Computed values

Formula; Space group; Case; Functional; Remark; E_surf [J m-2]
(100)-oriented InAl2P2As surface; Imm2; 8.0 Å film; GGA-PBE; doubtful: it includes the strain energy of another functional's geometry; 0.7
(110)-oriented FeCoPd2 surface; Pmmm; 8.8 Å film; MACE-MPA-0 (machine-learned potential); -; 1.6
RbF; Fm-3m; (001) surface, 13.7 Å film; LDA; -; 0.2
(010)-oriented ordered Hf0.5Zr0.5O2 surface; P21/c; 7.3 Å film; GGA-PBEsol; -; 1.3